formula  symmetry  system  theory  BSE-calculated cross-section σ at the first peak of the beryllium K-edge NEXAFS spectrum [Mb]
Be$_6$CH$_4$Cl$_{12}$  I-43m, #217  element: Be  the Bethe-Salpeter equation for an X-ray absorption spectrum (on r2SCAN's bands)  28.5
Be(CN)$_2$  P4$_2$nm, #102  -  the Bethe-Salpeter equation for an X-ray absorption spectrum (on r2SCAN's bands)  3.800